Q: What does r²SCAN give for a Ga atom (neighbours O at 1.88, 1.91, 1.96 and 2.21 Å; H at 1.56 Å; nearest metal Ga at 2.79 Å; 1.56 Å from the defect) at interstitial H (charge -1; as H on metal; nearest metals Ga at 1.6 Å, In at 2.1 Å, Ga at 3.0 Å, Ga at 3.1 Å and Ga at 3.4 Å) in a-InGaO (In:Ga = 2:1) (remark: not checked against measurements; a learned potential made the glass; usually not the lowest form at this charge; without the cell's charged background, about 0.2 eV higher per unit of positive charge; with the core hole its sign may differ)?
A: The initial-state Ga 1s binding-energy shift (relative to its element's mean in the defect-free film) is -0.48 eV and the initial-state Ga 1s binding-energy shift (relative to the same atom without the defect) is -0.43 eV.

Task: estimate the HISS result for a regular As-As bond with added H and F near the interface of Al2O3 on As-terminated In0.5Ga0.5As(001) (depth 1.2 Å in the In$_{0.5}$Ga$_{0.5}$As, upper As-terminated (001) face against Al$_{2}$O$_{3}$, interface 1) (remark: one site in one model; the defect moves or rebonds away from this site; includes a wider rearrangement of the stack; not checked against measurements).
Answer: binding energy (positive if bound) relative to a free H atom and a free F atom (charge +2 before and after) 7.61 eV

Q: What does LAK on r2SCAN geometries give for a Zn atom (neighbours O at 1.90, 1.92 and 1.96 Å; nearest metal Zn at 2.91 Å; 2.24 Å from the defect) at an O vacancy (charge +2; the missing O was bonded to 2 In and 2 Zn; nearest metals In at 2.2 Å, Zn at 2.2 Å, In at 2.3 Å, Zn at 2.8 Å and Zn at 3.4 Å) in a-InZnO (In:Zn = 1:2) (remark: such values missed their lab check; a learned potential made the glass)?
A: The quadrupole coupling C_Q of ⁶⁷Zn is 50.6 MHz and the field-gradient asymmetry η is 0.43.

Q: What does ωB97M-V//r2SCAN+rVV10 give for CO$_{2}$ on defective single-layer MoS$_{2}$ (unsupported), with 1 in 16 S sites of the top S layer vacant (0.72 intact molecules per nm²) (remark: not checked against measurements)?
A: The adsorption energy (negative if bound) is -0.23 eV.

Task: estimate the rev-vdW-DF2 result for the reaction SiH3CH3* → CH3* + SiH3* on Si-terminated MnP-type RhSi(011) (axes b < a < c) precovered with 4.4 CH2CHCH2 per nm² (surface cell area 1.58 nm²) (remark: not checked against measurements; the layer rearranges into a higher form than its reference, and a lower one may exist).
Answer: reaction energy (each species adsorbed separately) -0.20 eV

Q: What does r2SCAN+rVV10 give for the reaction PH2C(CH3)3(g) → PHC(CH3)3* + H* (dissociative adsorption; PHC(CH3)3 goes to the Ga atom and H to the As atom) at the two atoms of one dimer (bare Ga and bare As) on bare GaAs(001)-c(4×4)α (at the center dimer of a dimer block, 1.28 nm² supercell)?
A: The zero-point correction to the activation barrier (from the adsorbed state) is -0.12 eV, the zero-point correction to the transition-state energy (relative to the separated reactants) is -0.09 eV, the zero-point correction to the adsorption energy before reaction is 0.03 eV and the zero-point correction to the reaction energy (from the separated reactants to the product) is -0.02 eV.

Task: estimate the HSE06 result for a silicon–hydrogen defect pair (Si$_{\mathrm{C}}$–H$_{\mathrm{i}}$) in 4H-SiC (quasi-cubic (k) C site, total magnetic moment 1 μB for q = 0 and 0 μB for q = -1, metastable configuration for q = 0) (remark: one charge is never the lowest (negative U); such values missed their lab check).
Answer: emission width at 0 K (electron capture at charge 0) 0.38 eV and emission width at 0 K (hole capture at charge -1) 0.35 eV

Q: What does HISS give for a V_O–NH complex near the a-Al$_{2}$O$_{3}$/β-Ga$_{2}$O$_{3}$($\bar{2}$01) interface (1.1 Å from interface 1 on the β-Ga$_{2}$O$_{3}$ side) (remark: one site in one model; not checked against measurements)?
A: The binding energy (positive if bound) relative to a free NH radical (charge 0 before and after) is 5.39 eV, the binding energy (positive if bound) relative to a free NH radical (Fermi level at mid-gap of β-Ga2O3) is 4.50 eV and the binding energy (positive if bound) relative to a free NH radical (Fermi level at the CBM of β-Ga2O3) is 5.39 eV.

Q: What does r²SCAN give for an H atom (neighbours Zn at 1.63 Å (which has 3 O), Zn at 1.82 Å (3 O); nearest O at 2.77 and 2.79 Å) at an O vacancy holding one H (charge 0; as H on metal; the missing O was bonded to 1 In and 2 Zn; nearest metals Zn at 1.7 Å, Zn at 2.0 Å, In at 2.3 Å, Zn at 3.0 Å and Zn at 3.1 Å) in In-Ga-Zn oxide (amorphous, 1:1:2 metal atomic ratio) (remark: not checked against measurements; a learned potential made the glass; this form is never the stable one in HSE06)?
A: The isotropic ¹H hyperfine coupling is 39.2 MHz, the principal ¹H hyperfine value (smallest in size) is 36.6 MHz, the principal ¹H hyperfine value (middle in size) is 37.3 MHz and the principal ¹H hyperfine value (largest in size) is 43.9 MHz.

Task: estimate the ωB97M-V/SMD//B3LYP-D4 with no outer waters result for the aqueous conversion of [Ce(C6H4O2)2(OH)(H2O)]²⁻ (roughly trigonal prismatic, doublet, ligand bound by 4 phenolic O) to [Ce(C6H4O2)2(OH)]²⁻ (square pyramidal, doublet, ligand bound by 4 phenolic O) (balanced by liquid water; ligand, in any protonation state: catecholate) (remark: not checked against measurements).
Answer: standard Gibbs energy change at 25 °C 0.5 kJ/mol

Task: estimate the LDA + Kubo-Greenwood on PBEsol geometries result for rhodium atoms randomly occupying ruthenium lattice sites in cubic RuAl [Pm$\bar{3}$m, No. 221] (Ru-site fraction 12%, overall site fraction 6.1/100, no phonons, direction-averaged).
Answer: residual resistivity 4.2 μΩ cm and residual resistivity per defect concentration 0.68 μΩ cm per % of sites

Task: estimate the LC-ωPBE-D3(BJ)/SMD//B3LYP-D4 result for the Si-H bond cleavage of cluster SiH$_{2}$(GeH$_{3}$)-H (SiGe model) by HF$_{2}$⁻(aq) with NH$_{4}$⁺(aq) (with 3 extra water molecules treated explicitly, 1 mol L⁻¹ preassembled etchant, via an associative pathway) (remark: this method missed its lab check).
Answer: Gibbs energy barrier at 25 °C (largest rise from the reactants or any minimum reached first) 79.6 kJ/mol and log10 of the Eyring rate per bond in s⁻¹ (25 °C, 1 mol/L of preassociated etchant) -1.1

Task: estimate the binary-encounter-Bethe (BEB) theory on G0W0 levels//ωB97X-D3(BJ) result for gaseous TaI4 (name: tantalum tetraiodide) (remark: not checked against measurements).
Answer: peak total electron-impact ionization cross section 27.6 Å² and electron energy at the peak of the ionization cross section 54 eV

Task: estimate the r2SCAN on r2SCAN+rVV10 geometries result for an interstitial O at the 180° domain wall on (100) in polar orthorhombic (Pca21) HfO2 (with the tetragonal pattern reversed and the polar layers in register, charge -2, defect at (0, 0, 0.5) of the non-polar parent's cell, one defect per 51 Å² of wall) (remark: not checked against measurements; the interstitial leaves its cage as the wall passes; the defect changes its form as the wall passes; a layer can be half reversed, so the wall's places are only nominal; the extra O can hold its layer partly reversed; the wall slides freely from some places; uncorrected for its images' field, which can attract the wall).
Answer: binding energy to the wall (positive if they attract) 0.378 eV

Task: estimate the RPBE//rev-vdW-DF2 result for 5 MoO$_{2}$Cl$_{2}$(g) + 11 Si$_{2}$Cl$_{6}$(g) + 10 H$_{2}$(g) → Mo$_{5}$Si$_{3}$(s) + 19 SiCl$_{4}$(g) + 10 H$_{2}$O(g) (remark: this method missed its lab check, putting depositions too far uphill).
Answer: electronic reaction energy -7.48 eV, reaction free energy with each gas at 1 bar (200 °C) -7.34 eV, reaction free energy with each gas at 1 bar (300 °C) -7.60 eV and reaction free energy with each gas at 1 bar (400 °C) -7.81 eV

Task: estimate the HSE06 on r2SCAN geometries result for a Ga atom (neighbours O at 1.83, 1.98, 2.10 and 2.21 Å; H at 1.56 Å; nearest metal Ga at 2.95 Å; 1.56 Å from the defect) at an O vacancy holding two H (charge 0; as two H on metals; the missing O was bonded to 3 Ga; nearest metals Ga at 1.9 Å, Ga at 2.3 Å, Ga at 2.4 Å, Ga at 2.9 Å and Ga at 3.0 Å) in amorphous In-Ga oxide (In:Ga = 1:2) (remark: such values missed their lab check; a learned potential made the glass).
Answer: quadrupole coupling C_Q of ⁷¹Ga -44.0 MHz and field-gradient asymmetry η 0.24